First-principles data

a-InGaZnO$_{4}$ (cooling rate 3 K/ps), Zn atom (bonded to 4 O; 2.46 Å from the defect) at interstitial H (charge -1; as a hydroxyl; nearest metals Ga at 2.4 Å, Zn at 2.5 Å, Zn at 2.9 Å, Zn at 2.9 Å and Ga at 3.1 Å); HSE06 on r2SCAN geometries (remark: such values missed their lab check; a learned potential made the glass; metals trap two of the electrons, and in HSE06 such forms are almost never as stable as charge +1); quadrupole coupling C_Q of ⁶⁷Zn -13.6 MHz